DFT results

cubic stannous oxide (SnO) in Fm-3m; PET-OMat-S (machine-learned potential); bulk modulus 99 GPa [experimental value: SnO (P4/nmm): bulk modulus = 35 GPa]
ZrNiSi4 in R-3m; MACE-MPA-0 (machine-learned potential); bulk modulus 107 GPa
hexagonal ordered Hf0.5Zr0.5N in P-6m2; DFT-PBEsol; bulk modulus 272 GPa
hexagonal SnNi2 in P6_3/mmc; DFT-PBEsol; bulk modulus 169 GPa